Calculated properties

compound; system; method; result
second transition state in the aqueous cleavage of the Si-O bond of Si(OH)2F-OH by HF with HCl; "3 further explicit waters, etchant at 1 mol/L, its parts already together, associative path; at this point: H transfer"; ωB97M-V/SMD//B3LYP-D4; "Si-O Wiberg bond order (bond to the leaving group) 0.56; intrinsic atomic orbital charge on the central Si 1.98 e; intrinsic atomic orbital charge on the leaving O -0.76 e"
first transition state in the aqueous cleavage of the Si-O bond of Si(CH3)(OH)2-OSiH3 (a cluster model of a low-k organosilicate) by water; "6 further explicit waters, in pure water, associative path; at this point: Si-O forms and 2 H transfers"; ωB97M-V/SMD//B3LYP-D4; "Si-O Wiberg bond order (bond to the leaving group) 0.49; intrinsic atomic orbital charge on the central Si 1.76 e; intrinsic atomic orbital charge on the leaving O -1.01 e; Si-O Wiberg bond order (forming bond) 0.50"
second intermediate in the aqueous cleavage of the Si-O bond of SiF3-OHf(OH)3 (a cluster model of a silicate of Hf) by OH⁻; "3 further explicit waters, etchant at 1 mol/L, associative path; at this point: adduct"; ωB97M-V/SMD//B3LYP-D4; "Si-O Wiberg bond order (bond to the leaving group) 0.65; intrinsic atomic orbital charge on the central Si 2.00 e; intrinsic atomic orbital charge on the leaving O -0.85 e"
SiO2 cluster model Si(OH)2F-OSi(OH)3 in the intermediate state of its Si–O bond-breaking reaction with HF2⁻ in water; "1 further explicit water, etchant at 1 mol/L, associative path; at this point: adduct"; ωB97M-V/SMD//B3LYP-D4; "Si-O Wiberg bond order (bond to the leaving group) 0.67; intrinsic atomic orbital charge on the central Si 1.96 e; intrinsic atomic orbital charge on the leaving O -1.03 e"